r2SCAN+rVV10 gives Ba$_2$CuAgSb$_2$ [#187] a volume of 30 Å³/atom.
DFT-r2SCAN predicts that Y$_2$Mg$_2$Cu$_{15}$ [#166] has a permittivity at 633 nm (ε1) of -10 and a permittivity at 633 nm (ε2) of 9.9.